Simulation summary

wurtz-stannite Cu2HgSiS4(010) surface, top layer 2 S, then 2 Cu, from the bulk band edges by HSE06 → ionization energy 5.85 eV
LiTaO3(011) surface (Pnma), top layer a half layer of O, then a half layer of Li, a half layer of O and TaO, from the bulk band edges by HSE06 → ionization energy 8.76 eV
Mn3(PO4)2(10-4) surface (P2_1/c), top layer O, then O, from the bulk band edges by r2SCAN+U → ionization energy 6.81 eV
MgSe2(001) surface (Pnnm), top layer MgSe2, then MgSe2, from the bulk band edges by HSE06 → ionization energy 5.85 eV
BiAlF6 (R-3), (01-12) surface, ending in F over 2 F, from the bulk band edges by r²SCAN → ionization energy 8.92 eV
LaCuMnSe3(001) surface (P2_1/m), top layer Se, then MnSe, from the bulk band edges by r²SCAN → ionization energy 5.27 eV
orthorhombic In2W3O12(100) surface, top layer O, then O and WO, from the bulk band edges by HSE06 → ionization energy 9.60 eV
Ti3SnO8 (P2), (001) surface, ending in 2 O over TiSn, from the bulk band edges by HSE06 → ionization energy 8.35 eV
BaPdWO6(11-22) surface (P312), top layer a half layer of O, then O, a half layer of O and BaPdW, from the bulk band edges by r²SCAN → ionization energy 6.71 eV
CsSmMnSe3(010) surface (Cmcm), top layer Cs, then 2 Se, from the bulk band edges by r2SCAN+rVV10 (remark: 4f levels left out) → ionization energy 3.44 eV
Mg2SnGeN4(110) surface (Pmn2_1), top layer GeN, then MgN, from the bulk band edges by r²SCAN → ionization energy 5.49 eV
Tl2HgSnSe4(110) surface (I-42m), top layer a half layer of Tl, then Se, from the bulk band edges by HSE06 → ionization energy 4.49 eV
NiAs-type MgTe(11-24) surface, top layer MgTe, then MgTe, from the bulk band edges by r2SCAN+rVV10 → ionization energy 5.04 eV
Fe2BP3O12(10-12) surface (P6_3/m), top layer O, then a half layer of O, a half layer of O, a half layer of O, P, P, Fe and 2 O, from the bulk band edges by HSE06 → ionization energy 10.75 eV
SrMgSi2P4(110) surface (I-4), top layer P, then SrSi, from the bulk band edges by r²SCAN → ionization energy 3.95 eV
K6CdO4(10-10) surface (P6_3mc), top layer K, then 2 K, from the bulk band edges by HSE06 → ionization energy 2.60 eV